Computed values

| Formula | Symmetry | Case | Method | Remark | Result |
|---|---|---|---|---|---|
| rhombohedral MgPb3Se2Te2 | R3m, rhombohedral | neutral tellurium-on-lead antisite (site 2 of 3), 32-atom cell, from the pure elements | DFT-LDA | doubtful: it includes the strain energy of another functional's geometry | formation enthalpy 2.0 eV |
| tetragonal calcium rhodium nitride (Ca2RhN2) | I4/mmm, tetragonal | neutral hydrogen in an interstitial position, 25-atom cell | TM | - | density of states within about 0.4 eV of the Fermi energy 0.634 states/eV per atom |